Calculated properties

Formula, System, Functional, Remark, Energy referenced to chlorine adsorbed on the surface [eV]
Cl absorbed interstitially just under the Si-terminated NbSi2(10-12) surface, "Cl areal density 1.0 nm⁻², energetically preferred site between 2.15 and 4.3 Å deep", r2SCAN+rVV10 on rescaled rev-vdW-DF2 geometries, "the same calculation in rev-vdW-DF2 missed its lab check on pure metals; metastable, as a structure with a displaced host atom lies over 1 eV lower; reference state: a host atom moved far off its site", 7.83